Calculated properties

gas-phase reaction Zr(NEtMe)(OMe)3 → Zr(OMe)3 + NEtMe | a collision-limit estimate on r2SCAN-D4//PBE0-D3(BJ) (remark: not checked against measurements) | log10 of an upper bound on the high-pressure rate constant in s⁻¹ (200 °C) -15.9 | log10 of an upper bound on the high-pressure rate constant in s⁻¹ (300 °C) -9.5 | log10 of an upper bound on the high-pressure rate constant in s⁻¹ (400 °C) -5.0
gas-phase reaction MgCp(NCO) → MgCp + NCO | a collision-limit estimate on r2SCAN-D4//PBE0-D3(BJ) (remark: not checked against measurements) | log10 of an upper bound on the high-pressure rate constant in s⁻¹ (200 °C) -32.1 | log10 of an upper bound on the high-pressure rate constant in s⁻¹ (300 °C) -23.3 | log10 of an upper bound on the high-pressure rate constant in s⁻¹ (400 °C) -17.1
gas-phase reaction Zn(NMe2)(OH) → Zn(OH) + NMe2 | a collision-limit estimate on r2SCAN-D4//PBE0-D3(BJ) (remark: not checked against measurements) | log10 of an upper bound on the high-pressure rate constant in s⁻¹ (200 °C) -10.0 | log10 of an upper bound on the high-pressure rate constant in s⁻¹ (300 °C) -5.0 | log10 of an upper bound on the high-pressure rate constant in s⁻¹ (400 °C) -1.6
the gas-phase reaction Ge(NH2)2 → Ge(NH2) + NH2 | a collision-limit estimate on ωB97M-V//PBE0-D3(BJ) (remark: not checked against measurements) | log10 of an upper bound on the high-pressure rate constant in s⁻¹ (200 °C) -21.1 | log10 of an upper bound on the high-pressure rate constant in s⁻¹ (300 °C) -14.4 | log10 of an upper bound on the high-pressure rate constant in s⁻¹ (400 °C) -9.7
gas-phase reaction FeF3 → FeF2 + F | a collision-limit estimate on r2SCAN-D4//PBE0-D3(BJ) (remark: not checked against measurements) | log10 of an upper bound on the high-pressure rate constant in s⁻¹ (200 °C) -25.9 | log10 of an upper bound on the high-pressure rate constant in s⁻¹ (300 °C) -18.6 | log10 of an upper bound on the high-pressure rate constant in s⁻¹ (400 °C) -13.4
the gas-phase reaction [AlMe2F]2 → 2 AlMe2F | a collision-limit estimate on ωB97M(2)//PBE0-D3(BJ) (remark: not checked against measurements) | log10 of an upper bound on the high-pressure rate constant in s⁻¹ (200 °C) 0.9 | log10 of an upper bound on the high-pressure rate constant in s⁻¹ (300 °C) 4.3 | log10 of an upper bound on the high-pressure rate constant in s⁻¹ (400 °C) 6.7
gas-phase reaction Ru(PF3)3 → Ru(PF3)2 + PF3 | a collision-limit estimate on ωB97M(2)//PBE0-D3(BJ) (remark: not checked against measurements; a ground state's spin is unsure) | log10 of an upper bound on the high-pressure rate constant in s⁻¹ (200 °C) 0.5 | log10 of an upper bound on the high-pressure rate constant in s⁻¹ (300 °C) 3.7 | log10 of an upper bound on the high-pressure rate constant in s⁻¹ (400 °C) 5.9
the gas-phase reaction MoO2Cl2(NH3) → MoO2Cl2 + NH3 | a collision-limit estimate on PBE0-D3(BJ) (remark: not checked against measurements) | log10 of an upper bound on the high-pressure rate constant in s⁻¹ (200 °C) 10.1 | log10 of an upper bound on the high-pressure rate constant in s⁻¹ (300 °C) 11.3 | log10 of an upper bound on the high-pressure rate constant in s⁻¹ (400 °C) 12.2
gas-phase reaction CuCp(C2H4) → CuCp + C2H4 | a collision-limit estimate on ωB97M(2)//PBE0-D3(BJ) (remark: not checked against measurements) | log10 of an upper bound on the high-pressure rate constant in s⁻¹ (200 °C) -4.8 | log10 of an upper bound on the high-pressure rate constant in s⁻¹ (300 °C) -1.0 | log10 of an upper bound on the high-pressure rate constant in s⁻¹ (400 °C) 1.6
gas-phase reaction BCl2(StBu) → BCl2 + StBu | a collision-limit estimate on PBE0-D3(BJ) (remark: not checked against measurements) | log10 of an upper bound on the high-pressure rate constant in s⁻¹ (200 °C) -26.8 | log10 of an upper bound on the high-pressure rate constant in s⁻¹ (300 °C) -18.7 | log10 of an upper bound on the high-pressure rate constant in s⁻¹ (400 °C) -13.0
gas-phase reaction ZnBr2 → ZnBr + Br | a collision-limit estimate on r2SCAN-D4//PBE0-D3(BJ) (remark: not checked against measurements) | log10 of an upper bound on the high-pressure rate constant in s⁻¹ (200 °C) -24.0 | log10 of an upper bound on the high-pressure rate constant in s⁻¹ (300 °C) -16.8 | log10 of an upper bound on the high-pressure rate constant in s⁻¹ (400 °C) -11.8
gas-phase reaction MgCl(OH) → MgCl + OH | a collision-limit estimate on PBE0-D3(BJ) (remark: not checked against measurements) | log10 of an upper bound on the high-pressure rate constant in s⁻¹ (200 °C) -30.2 | log10 of an upper bound on the high-pressure rate constant in s⁻¹ (300 °C) -22.0 | log10 of an upper bound on the high-pressure rate constant in s⁻¹ (400 °C) -16.3
the gas-phase reaction SnMeCl3 → SnMeCl2 + Cl | a collision-limit estimate on ωB97M(2)//PBE0-D3(BJ) (remark: not checked against measurements) | log10 of an upper bound on the high-pressure rate constant in s⁻¹ (200 °C) -23.7 | log10 of an upper bound on the high-pressure rate constant in s⁻¹ (300 °C) -16.5 | log10 of an upper bound on the high-pressure rate constant in s⁻¹ (400 °C) -11.4
gas-phase reaction HfCp2Br2 → HfCp2Br + Br | a collision-limit estimate on PBE0-D3(BJ) (remark: not checked against measurements) | log10 of an upper bound on the high-pressure rate constant in s⁻¹ (200 °C) -24.4 | log10 of an upper bound on the high-pressure rate constant in s⁻¹ (300 °C) -17.2 | log10 of an upper bound on the high-pressure rate constant in s⁻¹ (400 °C) -12.1
gas-phase reaction BMe2(hmds) → BMe2 + hmds, hmds: bis(trimethylsilyl)amido | a collision-limit estimate on CCSD(T)//PBE0-D3(BJ) (remark: not checked against measurements) | log10 of an upper bound on the high-pressure rate constant in s⁻¹ (200 °C) -37.5 | log10 of an upper bound on the high-pressure rate constant in s⁻¹ (300 °C) -27.1 | log10 of an upper bound on the high-pressure rate constant in s⁻¹ (400 °C) -19.9
gas-phase reaction [Cd(OH)2]2 → 2 Cd(OH)2 | a collision-limit estimate on r2SCAN-D4//PBE0-D3(BJ) (remark: not checked against measurements; a structure keeps a stray imaginary mode) | log10 of an upper bound on the high-pressure rate constant in s⁻¹ (200 °C) 2.6 | log10 of an upper bound on the high-pressure rate constant in s⁻¹ (300 °C) 5.3 | log10 of an upper bound on the high-pressure rate constant in s⁻¹ (400 °C) 7.1
gas-phase reaction AlCl2(OPh) → AlCl2 + OPh | a collision-limit estimate on PBE0-D3(BJ) (remark: not checked against measurements) | log10 of an upper bound on the high-pressure rate constant in s⁻¹ (200 °C) -23.0 | log10 of an upper bound on the high-pressure rate constant in s⁻¹ (300 °C) -15.6 | log10 of an upper bound on the high-pressure rate constant in s⁻¹ (400 °C) -10.5
the gas-phase reaction NbCl2 → NbCl + Cl | a collision-limit estimate on r2SCAN-D4//PBE0-D3(BJ) (remark: not checked against measurements) | log10 of an upper bound on the high-pressure rate constant in s⁻¹ (200 °C) -37.7 | log10 of an upper bound on the high-pressure rate constant in s⁻¹ (300 °C) -28.3 | log10 of an upper bound on the high-pressure rate constant in s⁻¹ (400 °C) -21.6
gas-phase reaction HfBr3 → HfBr2 + Br | a collision-limit estimate on ωB97M-V//PBE0-D3(BJ) (remark: not checked against measurements; spin-contaminated) | log10 of an upper bound on the high-pressure rate constant in s⁻¹ (200 °C) -29.4 | log10 of an upper bound on the high-pressure rate constant in s⁻¹ (300 °C) -21.5 | log10 of an upper bound on the high-pressure rate constant in s⁻¹ (400 °C) -15.9
the gas-phase reaction InMe2(OSiH3) → InMe(OSiH3) + Me | a collision-limit estimate on CCSD(T)//PBE0-D3(BJ) (remark: not checked against measurements) | log10 of an upper bound on the high-pressure rate constant in s⁻¹ (200 °C) -10.7 | log10 of an upper bound on the high-pressure rate constant in s⁻¹ (300 °C) -5.7 | log10 of an upper bound on the high-pressure rate constant in s⁻¹ (400 °C) -2.1
gas-phase reaction Zn(iPr-amd)2 → Zn(iPr-amd) + iPr-amd, iPr-amd: N,N'-diisopropylacetamidinato | a collision-limit estimate on ωB97M-V//PBE0-D3(BJ) (remark: not checked against measurements) | log10 of an upper bound on the high-pressure rate constant in s⁻¹ (200 °C) -20.4 | log10 of an upper bound on the high-pressure rate constant in s⁻¹ (300 °C) -13.1 | log10 of an upper bound on the high-pressure rate constant in s⁻¹ (400 °C) -7.9
gas-phase reaction W(SiMe3)F5 → WF5 + SiMe3 | a collision-limit estimate on CCSD(T)//PBE0-D3(BJ) (remark: not checked against measurements) | log10 of an upper bound on the high-pressure rate constant in s⁻¹ (200 °C) -1.3 | log10 of an upper bound on the high-pressure rate constant in s⁻¹ (300 °C) 2.4 | log10 of an upper bound on the high-pressure rate constant in s⁻¹ (400 °C) 5.0
gas-phase reaction GaMe3(OMe2) → GaMe3 + Me2O | a collision-limit estimate on PBE0-D3(BJ) (remark: not checked against measurements; at the collision or kT/h limit) | log10 of an upper bound on the high-pressure rate constant in s⁻¹ (300 °C) 13.1
gas-phase reaction W(C2H4)(CO)5 → W(CO)5 + C2H4 | a collision-limit estimate on ωB97M-V//PBE0-D3(BJ) (remark: not checked against measurements) | log10 of an upper bound on the high-pressure rate constant in s⁻¹ (200 °C) 2.3 | log10 of an upper bound on the high-pressure rate constant in s⁻¹ (300 °C) 5.1 | log10 of an upper bound on the high-pressure rate constant in s⁻¹ (400 °C) 7.0